Computed values

Mg-Si co-doped wurtzite GaN with 16.7% Mg and 16.7% Si on the cation sites, (0001) thin film under -2% biaxial strain, one quasirandom Ga₃₂Mg₈Si₈N₄₈ supercell
functional: r2SCAN+rVV10
remark: not checked against measurements
static permittivity perpendicular to c (at fixed strain): 8.95
static permittivity along c (at fixed strain): 10.24

SiO₂ (amorphous, dried, strained and exposed Si, free OH: 1.4/nm²), Co atom (in C7H5CoO2; bonded to 7 C, and to Si of the surface) of reacted CoCp(CO)2 (inserted into a surface Si-O bond), θ = 0.69 nm⁻²
functional: r2SCAN ΔSCF on r2SCAN+rVV10 geometries
remark: its lab check passed, but had no case like this; one small patch, and a learned potential made the glass; the surface is metastable, as it has a lower form; its calibration, in a metal, may not carry over; other products may be lower; less sure for a transition metal in a compound
core-level Co 2p3/2 binding energy (from the vacuum level of the adsorbate-free surface, calibrated to one measured line): 787.00 eV

gas-phase reaction W(NEt2)6 → W(NHEt)(NEt2)5 + C2H4
functional: transition-state theory on ωB97M(2)//PBE0-D3(BJ)
remark: not checked against measurements
log10 of the high-pressure rate constant in s⁻¹ (200 °C): -17.6
log10 of the high-pressure rate constant in s⁻¹ (300 °C): -12.1
log10 of the high-pressure rate constant in s⁻¹ (400 °C): -8.2

the reaction OH* → H* + O* on Si-terminated tetragonal MoSi2(112) precovered with 7.3 O per nm², 1.24 nm² cell
functional: harmonic transition-state theory on r2SCAN+rVV10//rev-vdW-DF2
remark: the same calculation in rev-vdW-DF2 missed its lab check on clean surfaces' barriers; the surface itself rearranges; the layer rearranges into a lower form than its reference; the layer has a lower arrangement that the search missed; counts from the reactant's rearranged layer; may include a further rebuilding of the surface
log10 of the forward rate constant in s⁻¹ (200 °C): 8.5
log10 of the forward rate constant in s⁻¹ (300 °C): 9.3
log10 of the forward rate constant in s⁻¹ (400 °C): 9.8
log10 of the backward rate constant in s⁻¹ (300 °C, per site at unit coverages): -1.9

CO₂ precursor or reactant on a fluorinated monoclinic HfO₂(1̄11) surface with 18.3 fluorine atoms per nm², 0.76 intact molecules per nm²
functional: rev-vdW-DF2//r2SCAN+rVV10
remark: not checked against measurements; the surface is metastable, as it has a lower form
adsorption energy (negative if bound): -0.20 eV

Al adatom on the Al/Li-terminated L1_2 Al₃Li(111) surface, surface atoms repositioned to the most stable arrangement identified in the cell of the ideal termination
functional: RPBE + transition-state theory with r2SCAN vibrations
remark: the same calculation in r2SCAN missed its lab check on pure metals' adatoms; its lowest form is Al on Li's site plus Li adatom; this form of the face wouldn't be stable in equilibrium
log10 of the defect's own diffusion coefficient in cm²/s at 300 °C (across [10-1]): -9.6
log10 of the surface mass-transport diffusivity δD in cm³/s at 100 °C (across [10-1], stoichiometric crystal): -26.6
log10 of the surface mass-transport diffusivity δD in cm³/s at 300 °C (across [10-1], stoichiometric crystal): -20.6
log10 of the surface mass-transport diffusivity δD in cm³/s at 400 °C (across [10-1], stoichiometric crystal): -18.9

diamond cubic Si [Fd-3m], vacancy of Si next to interstitial F, charge +1
functional: r2SCAN
remark: such values missed their lab check; one k-point can split like atoms by about 0.3 eV; the frozen core may make Si's shifts 10 to 20% too large
initial-state Si 2p binding-energy shift from the perfect crystal (mean over 2 atoms 4.0 Å from the defect's centre): 0.24 eV
initial-state Si 2p binding-energy shift from the perfect crystal (mean over 2 atoms 4.2 Å from the defect's centre, the lower in value of 2 sorts there): 0.28 eV
initial-state Si 2p binding-energy shift from the perfect crystal (one atom 4.2 Å from the defect's centre, the higher in value of 2 sorts there): 0.42 eV

encounter complex of PtCl₂(CO) and CH₃OH en route to the oxidative-addition product PtH(CH₃O)Cl₂(CO) in the gas phase, spin-zero state
functional: PBE0-D3(BJ)//ωB97X-D3(BJ)
remark: not checked against measurements
enthalpy at 298 K relative to the separated reactants: -143.2 kJ/mol